DFT results

compound	case	functional	remark	total energy of the corresponding bulk phase relative to the bulk m-phase (P21/c) [meV per cation]
free-standing (101) slab of polar orthorhombic (Pca21) ZrO2 with 4 cation layers	polar axis c, 1×2 cell, with 1 × (O²⁻ added on the positive face and O²⁻ taken off on the negative face) per 74 Å² cell	LDA on r²SCAN+rVV10 geometries	not checked against measurements	40.1
free-standing (011) slab of antipolar orthorhombic (Pbca) Hf0.5Zr0.5O2 with 3 cation layers	indexed on a 10.0 × 5.2 × 5.1 Å cell, Hf and Zr in alternate planes, bare	PBEsol on r²SCAN+rVV10 geometries	not checked against measurements	40.9